DFT results

According to DFT-r2SCAN, GaY2Ge2 (space group Immm) has a magnetic moment of 0.0 μB per atom.

At the DFT-r2SCAN level, InHg2CuS4 (space group I-4) shows a magnetic moment of 0.0 μB per atom.

According to DFT-r2SCAN, Ba2BiNbO6 (space group R-3) has a magnetic moment of 0.0 μB per atom.

At the r2SCAN+rVV10 level, CdAg2GeTeS3 (space group Cm) shows a magnetic moment of 0.0 μB per atom.

According to r2SCAN+rVV10, Ca4Te3S (space group P-43m) has a magnetic moment of 0.0 μB per atom.

At the DFT-r2SCAN level, TiScCN (space group R3m) shows a magnetic moment of 0.0 μB per atom.

Experimentally, Fe (Im-3m) has a saturation moment per atom of 2.2 μB (bcc). At the DFT-r2SCAN level, bcc Fe (space group Im-3m) shows a magnetic moment of 2.6 μB per atom.

According to DFT-r2SCAN, KAuHg3 (space group Cmcm) has a magnetic moment of 0.0 μB per atom.